Calculations on BaGe3 (P6_3/mmc) with isotropic Eliashberg theory in PBEsol yield an isotropic Eliashberg Tc of 4.6 K. In experiments on it, the superconducting temperature is 4 K (P63/mmc). Calculations on Nb3As2Te2 (P-3m1) with isotropic Eliashberg theory in PBEsol yield an isotropic Eliashberg Tc of 3.0 K. With isotropic Eliashberg theory in r2SCAN, we obtain for Ca3BC17 (Amm2) (spin-orbit: if heavy) an isotropic Eliashberg Tc of 13.4 K. With isotropic Eliashberg theory in PBEsol, we obtain for Be3CoV3B2 (P-62m) an isotropic Eliashberg Tc of 3.7 K. Calculations on GaNiSi (F-43m) with isotropic Eliashberg theory in r2SCAN yield an isotropic Eliashberg Tc of 0.6 K. Calculations on YRuSi3 (I4mm) (spin-orbit: if heavy) with isotropic Eliashberg theory in r2SCAN yield an isotropic Eliashberg Tc of 3.4 K. Calculations on Nb2CuZn5 (P4/mmm) with isotropic Eliashberg theory in r2SCAN yield an isotropic Eliashberg Tc of 0.0 K. With isotropic Eliashberg theory in r2SCAN, we obtain for TiGe (Cmcm) (spin-orbit: if heavy) an isotropic Eliashberg Tc of 0.0 K. With isotropic Eliashberg theory in r2SCAN, we obtain for Nb6InSi (F4132) an isotropic Eliashberg Tc of 21.9 K. Calculations on In4YO6 (I4/mmm) (spin-orbit: if heavy) with isotropic Eliashberg theory in r2SCAN yield an isotropic Eliashberg Tc of 0.1 K. Calculations on Al2Ti3O (P4_132) with isotropic Eliashberg theory in r2SCAN yield an isotropic Eliashberg Tc of 0.0 K. With isotropic Eliashberg theory in r2SCAN, we obtain for Mo2Nb4C5 (C2/m) (spin-orbit: if heavy) an isotropic Eliashberg Tc of 12.4 K. With isotropic Eliashberg theory in PBEsol, we obtain for Mo4NbN3 (C2/m) an isotropic Eliashberg Tc of 18.2 K. With isotropic Eliashberg theory in r2SCAN, we obtain for MoVTi3C5 (R3m) an isotropic Eliashberg Tc of 6.3 K. Calculations on HfTiN2 (R-3m) (spin-orbit: if heavy) with Eliashberg theory (on r2SCAN's linear response, with PBEsol's spin-orbit correction) yield an isotropic Eliashberg Tc of 10.6 K, an anisotropic Eliashberg Tc with the r2SCAN functional (incl. SOC correction, if any) of 11.5 K, an electron-phonon coupling constant of 0.80, an Allen-Dynes logarithmic average frequency ωln (r2SCAN, any SOC correction included) of 26.6 meV, a Sommerfeld constant from r2SCAN with any spin-orbit coupling correction included of 6.59 mJ/(mol K²) and a clean-limit London penetration depth (r2SCAN, with any spin-orbit correction) of 38 nm. Calculations on Sc6O5 (C2/m) with isotropic Eliashberg theory in PBEsol yield an isotropic Eliashberg Tc of 2.3 K. Calculations on ZrB12 (Fm-3m) with isotropic Eliashberg theory in r2SCAN yield an isotropic Eliashberg Tc of 5.2 K. As measured, it has a superconducting temperature of 5.82 K. Calculations on Ti2Mo2C3 (C2/m) (spin-orbit: if heavy) with isotropic Eliashberg theory in r2SCAN yield an isotropic Eliashberg Tc of 0.2 K. With isotropic Eliashberg theory in PBEsol, we obtain for Be4BC (P4/mmm) an isotropic Eliashberg Tc of 0.7 K. Calculations on CuLi2Si (F-43m) (spin-orbit: if heavy) with isotropic Eliashberg theory in r2SCAN yield an isotropic Eliashberg Tc of 0.0 K. With isotropic Eliashberg theory in r2SCAN, we obtain for Ga2Zn9Na (I4_1/amd) an isotropic Eliashberg Tc of 0.7 K. With Eliashberg theory (on r2SCAN's linear response, with PBEsol's spin-orbit correction), we obtain for TiTe3 (P2_1/m) (spin-orbit: if heavy) an isotropic Eliashberg Tc of 1.7 K, an anisotropic Eliashberg Tc with the r2SCAN functional (incl. SOC correction, if any) of 2.3 K, an electron-phonon coupling constant of 0.64, an Allen-Dynes logarithmic average frequency ωln (r2SCAN, any SOC correction included) of 8.9 meV, a Sommerfeld constant from r2SCAN with any spin-orbit coupling correction included of 5.49 mJ/(mol K²) and a clean-limit London penetration depth (r2SCAN, with any spin-orbit correction) of 83 nm. With isotropic Eliashberg theory in PBEsol, we obtain for LiAl7 (Fm-3m) an isotropic Eliashberg Tc of 0.6 K. With isotropic Eliashberg theory in r2SCAN, we obtain for Ru6Nb2B (Fm-3m) (spin-orbit: if heavy) an isotropic Eliashberg Tc of 0.7 K.